DFT results

| Crystal | Case | Method | Remark | Result |
|---|---|---|---|---|
| gas-phase reaction BHCl2 → BHCl + Cl | - | a collision-limit estimate on r2SCAN-D4//PBE0-D3(BJ) | not checked against measurements | log10 of an upper bound on the high-pressure rate constant in s⁻¹ at 200 °C -37.9; log10 of an upper bound on the high-pressure rate constant in s⁻¹ at 300 °C -28.3; log10 of an upper bound on the high-pressure rate constant in s⁻¹ at 400 °C -21.6 |
| decomposition of chemisorbed or physisorbed AlHBr2 to surface-bound AlBr2 and H on Al/Sc-terminated Al3Sc(111) | - | r2SCAN+rVV10//rev-vdW-DF2 | the same calculation in rev-vdW-DF2 missed its lab check | energy barrier for the surface reaction from the adsorbed initial state 0.07 eV; TS energy vs. gas-phase reactant -1.92 eV |
| gas-phase formation of Sn(SiHCl2)Cl3 and HCl from SnCl4 and SiH2Cl2 by silylation | - | transition-state theory with Eckart tunneling on CCSD(T)//ωB97X-D3(BJ) | not checked against measurements; its basis overbinds saddles with such heavy atoms, so the barrier is probably too low | log10 rate constant (cm3 molecule-1 s-1, 100 °C, high-P limit) -44.4; log10 rate constant (cm3 molecule-1 s-1, 200 °C, high-P limit) -38.1; log10 rate constant (cm3 molecule-1 s-1, 300 °C, high-P limit) -33.9; log10 rate constant (cm3 molecule-1 s-1, 400 °C, high-P limit) -30.9 |
| ligand-exchange equilibrium [Co(H2O)6]²⁺ + C3H10N2 ⇌ [Co(C3H10N2)(H2O)4]²⁺ + 2 H2O in water | ligand, in any protonation state: 1,3-diaminopropane | LC-ωPBE-D3(BJ)/SMD//B3LYP-D4 with no outer waters | the same calculation in ωB97M-V/SMD missed its lab check; the method's mean absolute error on like measurements is 8.8 log units | binding constant expressed as log10 K at 25 °C 13.6 |